First-principles data

[BEEF-vdW] ZrRu3Si2 (zirconium ruthenium silicide) (P6/mmm, No. 191): heat of formation = -0.5 eV/atom